| Formula | System | Functional | Remark | Shortest Ti-Si bond distance [Å] | Ti-Si bond length (max) [Å] | Minimum Ti–C bond distance to the adsorbed species [Å] | Ti-C bond length to adsorbate (max) [Å] |
|---|---|---|---|---|---|---|---|
| bare C54-TiSi2(001) | surface Ti atom (bonded to 8 Si, and to 5 C of the adsorbate; 0.5 Å above the adsorbate-free surface's top heavy atom) beside reacted Pt(MeCp)Me3 (split into C3H9Pt (on Si and Ti) and C6H7 (on Ti)), coverage 0.64 per nm² | r2SCAN+rVV10 | the thin slab distorts; the surface is metastable, as it has a lower form; other products may be lower | 2.72 | 2.96 | 2.40 | 2.51 |